At the r²SCAN level, PdRhSe3 [R-3] shows a unit-cell parameter a of 6.391 Å and a c-axis lattice parameter of 16.78 Å.
According to PBEsol+DMFT, neutral antisite Cu on the Pt sublattice (Cu_{Pt}) in RuPt2CuAl2 [P-4m2] (supercell of 24 atoms) has a largest local d moment surviving at long times in the paramagnet of 0.403 μ_B and a largest instantaneous d-shell magnetic moment of 1.645 μ_B.